Calculated properties

PBEsol on r2SCAN+rVV10 geometries gives a wurtzite AlN(0001) film sandwiched between two Pt(111) electrodes under short-circuit boundary conditions (8 cation planes thick, fcc Pt strained to fit the film, abrupt single-domain model, with 1 N removed and 1 O added for each outermost cation at its top interface, polarized away from the top interface) (remark: not checked against measurements; an electrode reconstructed; an electrode reconstructed in the reference capacitor; includes any change in the interface's reconstruction) a ΔE relative to the stoichiometric interface, N₂ and O₂ references at 0 K, uncorrected of -2.98 eV per N replaced.